Calculated properties

compound & symmetry & functional & ΔEf [eV atom⁻¹] \\
\hline
CsRb₂CuO₂ & I4/mmm, no. 139 & r²SCAN+rVV10 & -1.15 \\
NdNiAl & P-62m & r²SCAN & -0.51 \\
Bi6MgO4(AsO4)4 & P-1 & r²SCAN & -1.52 \\
La₂Ni₃Sb₄ & P-4m2, no. 115 & r²SCAN & -0.77 \\
SrCu₉Ga₄ & I4/mcm, no. 140 & r²SCAN & -0.21 \\
Li2BaIn2Sn2 & R-3m & r²SCAN & -0.54 \\
Sc₃Ag₂Sn & Cmmm, no. 65 & r²SCAN & -0.40 \\
C₁₀H₁₀Fe₂O₆Se₂Sn & P-1, no. 2 & r²SCAN+rVV10 & -0.35 \\